{"compound": "a-InGaZnO₄ at a low density of 5.24 g/cm³", "system": "O atom (bonded to 1 In and 3 Zn; 2.96 Å from the defect) at an O vacancy holding one H (charge +1; as H on metal; the missing O was bonded to 1 Ga and 2 Zn; nearest metals Ga at 1.9 Å, Zn at 2.1 Å, Zn at 2.2 Å, Zn at 3.0 Å and Ga at 3.0 Å)", "method": "HSE06 on r2SCAN geometries", "remark": "such values missed their lab check; a learned potential made the glass; includes a lasting rearrangement of the glass", "¹⁷O quadrupole coupling constant (C_Q) [MHz]": 1.95}